Within LAK ΔSCF on r2SCAN geometries, an O atom (neighbours Ga at 1.94 Å (which has 3 O), Zn at 1.94 Å (5 O), In at 2.18 Å (6 O), In at 2.20 Å (6 O); 3.75 Å from the defect) at an O vacancy holding one H (charge -1; as H on metal; the missing O was bonded to 1 In, 2 Ga and 1 Zn; nearest metals Ga at 2.0 Å, Zn at 2.0 Å, Ga at 2.2 Å, In at 2.4 Å and Zn at 3.3 Å) in non-crystalline InGaZnO4 (remark: not checked against measurements; a learned potential made the glass; it may ionize in a larger cell; metals trap two of the electrons, and in HSE06 such forms are almost never as stable as charge +1; without the cell's charged background, about 0.2 eV higher per unit of positive charge) is found to have an O 1s BE shift vs. mean O BE of the defect-free film of -0.41 eV.